Simulation summary

Crystal & Case & Theory & Remark & Initial-state contribution to the O 1s binding energy shift from the average over O atoms in the defect-free film [eV] & O 1s binding energy shift in the initial-state approximation, relative to the same atom without the defect [eV] \\
\hline
a-InGaZnO$_{4}$ obtained at a quenching rate of 270 K ps⁻¹ & O atom (bonded to 2 Ga and 1 Zn; 3.94 Å from the defect) at an O vacancy holding one H (charge +1; as H on metal; the missing O was bonded to 2 In, 1 Ga and 1 Zn; nearest metals Ga at 1.8 Å, In at 2.2 Å, In at 2.3 Å, Zn at 2.4 Å and In at 3.6 Å) & r²SCAN & not checked against measurements; a learned potential made the glass; without the cell's charged background, about 0.2 eV higher per unit of positive charge; with the core hole its sign may differ & 0.21 & 0.01 \\